Calculations on Sr2ZnO3 (space group Immm) with GGA-PBEsol yield an incompressibility of 101 GPa.